Computed values

According to PET-MAD-S 1.6 (machine-learned potential), Cd$_4$ZnTe$_5$ (Imm2) has a softest optical mode frequency at q = 0 (negative if unstable) of 27.97 1/cm, an average lattice thermal conductivity at room temperature of 4.107 W/(m K) and an orientation-averaged phonon thermal conductivity at room temperature for isotopically pure material of 4.160 W/(m K). At the r²SCAN+D4+SOC level, Ga$_2$AlAs$_3$ (C222$_1$) shows an electron effective mass of 0.08 m₀.